DFT results

We ran DFT (r2SCAN) on a (001)-oriented orthorhombic NdNi4Si surface (Cmmm) (top layer Ni2Si, then NdNi2 and, on the other side, top layer NdNi2, then Ni2Si) and found that its mean surface energy γ is 2.03 J/m^2 and its mean tensile surface stress averaged over in-plane directions is 2.2 N/m.

We ran hybrid DFT (HSE06) on monoclinic GaAl2Te3 (C2/m) and found that its calculated monolayer energy gap is 2.26 eV.

When an antimony-on-tellurium substitution (Sb_Te) in tetragonal Be5Te3Se2 (I-4m2) (site 2c at 0 0.5 0.25) is calculated with hybrid DFT (HSE06) (remark: further charges may be stable), the (0/−) defect level above the top of the valence band is 0.62 eV and the (0/−) defect level below the bottom of the conduction band is 2.03 eV.

We ran DFT (r2SCAN) on a (001)-oriented orthorhombic Mg3ZnO4 surface (Pmmm) (top layer a half layer of ZnO, then MgO) and found that its depth of empty surface states below the conduction band minimum is 0.84 eV and its half the trace of the surface stress tensor (tensile positive) is 1.5 N/m.

When the (01-12) surface of Sr3(AsO4)2 (R-3m) (ending in O over Sr, O and As) is calculated with DFT (r2SCAN), the mean surface energy γ is 0.86 J/m^2, the occupied surface-state energy relative to the VBM is 0.74 eV and the mean tensile surface stress averaged over in-plane directions is 1.1 N/m.

We ran hybrid DFT (HSE06) on an indium-on-cadmium substitution (In_Cd) in orthorhombic HgCd2Te3 (Cmc21) and found that its (+/0) defect level above the top of the valence band is 1.06 eV and its (+/0) defect level below the bottom of the conduction band is 0.00 eV.

We ran r2SCAN+rVV10 with HSE06 band edges on a fluorine-on-iodine substitution (F_I) in rhombohedral Re6Se7I4 (R3c) (site 18b at 0.07 0.4 0.95) and found that its (0/−) defect level above the top of the valence band is 2.17 eV and its (0/−) defect level below the bottom of the conduction band is 0.33 eV.

We ran DFT (r2SCAN) on a (110)-oriented half-Heusler LiAlSi surface (top layer LiAlSi, then LiAlSi) and found that its depth of empty surface states below the conduction band minimum is 0.20 eV and its half the trace of the surface stress tensor (tensile positive) is 0.4 N/m.